DFT results

| formula | system | functional | remark | energy cost of removal at the easiest site found, with any ligands abstracted from the surface [eV] |
|---|---|---|---|---|
| diamond(111), with one H on each top C atom, after replacing 18.3 H per nm² by F | removal of one surface atom as CF4(g), 0.88 nm² cell | HSE06//r²SCAN+rVV10 | not checked against measurements; an upper bound | 6.39 |